Relaxed structures from a DFT study of atomic Rh adsorbed on Al/Rh-terminated RhAl(110) precovered with 4.0 Al(CH3) per nm²

They can include metastable forms and reference structures, such as a clean host or a free molecule. Learned potentials proposed many of the starting structures, and made any amorphous part.

A slab (Al36C4H12Rh33), relaxed in rev-vdW-DF2 with the first 32 atoms held:
85
Lattice="10.3569 0 0 -3.4523 9.7646 0 0 0 25" pbc="T T F"
Rh 0.863 1.221 6
Al 3.452 1.221 6
Rh 6.042 1.221 6
Al 8.631 1.221 6
Al 0 3.662 6
Rh 2.589 3.662 6
Al 5.178 3.662 6
Rh 7.768 3.662 6
Rh -0.863 6.103 6
Al 1.726 6.103 6
Rh 4.315 6.103 6
Al 6.905 6.103 6
Al -1.726 8.544 6
Rh 0.863 8.544 6
Al 3.452 8.544 6
Rh 6.042 8.544 6
Al 0 0 8.114
Rh 2.589 0 8.114
Al 5.178 0 8.114
Rh 7.768 0 8.114
Rh -0.863 2.441 8.114
Al 1.726 2.441 8.114
Rh 4.315 2.441 8.114
Al 6.905 2.441 8.114
Al -1.726 4.882 8.114
Rh 0.863 4.882 8.114
Al 3.452 4.882 8.114
Rh 6.042 4.882 8.114
Rh -2.589 7.324 8.114
Al 0 7.324 8.114
Rh 2.589 7.324 8.114
Al 5.179 7.324 8.114
Rh 0.863 1.221 10.186
Al 3.469 1.232 10.25
Rh 6.042 1.221 10.188
Al 8.615 1.21 10.25
Rh 2.574 3.672 10.214
Rh 7.768 3.662 10.187
Rh -0.863 6.103 10.218
Rh 4.315 6.103 10.186
Rh 0.863 8.544 10.187
Rh 6.056 8.534 10.214
Al 3.457 8.563 10.25
Al 5.174 3.643 10.25
Al 0.01 3.656 10.251
Al 1.735 6.095 10.251
Al 6.896 6.111 10.251
Al -1.736 8.55 10.251
Rh 7.737 0.022 12.278
Rh 4.346 2.419 12.278
Rh -0.831 2.463 12.295
Al 8.605 4.847 12.305
Rh 6.052 4.92 12.296
Rh 2.579 7.286 12.295
Al 0.025 7.359 12.305
Rh -0.895 9.743 12.295
Al 10.3 0.064 12.437
Al 1.783 2.377 12.437
Rh 0.966 4.809 12.417
Al 3.531 4.85 12.437
Al 5.099 7.356 12.436
Rh 7.664 7.397 12.416
Al 6.923 2.467 12.505
Al 1.708 9.739 12.505
Rh -0.864 6.103 14.174
Al -0.195 3.607 14.39
Al 6.914 5.905 14.39
Al 1.714 6.306 14.39
Al -1.53 8.599 14.39
C 0.019 3.033 16.261
C 6.308 5.933 16.262
C 2.309 6.291 16.266
C -1.738 9.171 16.262
H 1.036 2.63 16.409
H 5.542 5.165 16.446
H -2.751 9.582 16.413
H 2.438 0.197 16.513
H -0.698 2.236 16.512
H 2.756 5.311 16.508
H 5.87 6.918 16.497
H 3.068 7.067 16.45
H -0.118 3.861 16.973
H 7.14 5.767 16.966
H 1.472 6.453 16.964
H -1.606 8.34 16.973

A slab (Al36C4H12Rh33), relaxed in rev-vdW-DF2 with the first 32 atoms held:
85
Lattice="10.3569 0 0 -3.4523 9.7646 0 0 0 25" pbc="T T F"
Rh 0.863 1.221 6
Al 3.452 1.221 6
Rh 6.042 1.221 6
Al 8.631 1.221 6
Al 0 3.662 6
Rh 2.589 3.662 6
Al 5.178 3.662 6
Rh 7.768 3.662 6
Rh -0.863 6.103 6
Al 1.726 6.103 6
Rh 4.315 6.103 6
Al 6.905 6.103 6
Al -1.726 8.544 6
Rh 0.863 8.544 6
Al 3.452 8.544 6
Rh 6.042 8.544 6
Al 0 0 8.114
Rh 2.589 0 8.114
Al 5.178 0 8.114
Rh 7.768 0 8.114
Rh -0.863 2.441 8.114
Al 1.726 2.441 8.114
Rh 4.315 2.441 8.114
Al 6.905 2.441 8.114
Al -1.726 4.882 8.114
Rh 0.863 4.882 8.114
Al 3.452 4.882 8.114
Rh 6.042 4.882 8.114
Rh -2.589 7.324 8.114
Al 0 7.324 8.114
Rh 2.589 7.324 8.114
Al 5.179 7.324 8.114
Rh 0.843 1.23 10.212
Al 3.474 1.233 10.239
Rh 6.057 1.211 10.191
Al 5.16 3.648 10.246
Rh 7.781 3.649 10.204
Rh 2.574 3.671 10.189
Rh -0.864 6.105 10.209
Al 1.745 6.121 10.245
Rh 4.327 6.095 10.184
Rh 6.047 8.541 10.21
Rh 0.855 8.552 10.181
Al 8.62 1.218 10.267
Al 0.002 3.66 10.252
Al 6.907 6.106 10.252
Al -1.719 8.536 10.252
Al 3.434 8.538 10.254
Al 0.025 0.037 12.339
Rh 7.709 0.078 12.336
Rh 4.316 2.442 12.262
Rh 0.873 4.836 12.31
Rh 6.053 4.915 12.3
Rh 2.571 7.319 12.262
Al 5.089 7.325 12.347
Rh -0.842 9.714 12.292
Al 1.796 2.374 12.388
Rh -0.869 2.466 12.448
Al 6.843 2.498 12.417
Al 8.628 4.876 12.358
Rh -2.502 7.267 12.393
Al 5.165 0.001 12.505
Al 3.454 4.875 12.504
Al 0.058 7.273 12.451
Rh 6.038 8.546 14.187
Al 0.165 3.745 14.332
Al 8.518 1.126 14.431
Al 6.694 6.081 14.386
Al -1.815 8.787 14.368
C 7.985 1.616 16.266
C 0.459 3.767 16.268
C 6.886 5.516 16.265
C -1.254 8.86 16.256
H 7.714 2.678 16.361
H 2.773 0.013 16.456
H 1.177 4.561 16.528
H 6.374 4.56 16.452
H 7.951 5.398 16.529
H -0.6 7.997 16.472
H 7.107 1.012 16.55
H 0.882 2.804 16.602
H -0.467 3.935 16.84
H 8.785 1.405 16.994
H 6.466 6.269 16.951
H -2.101 8.816 16.959
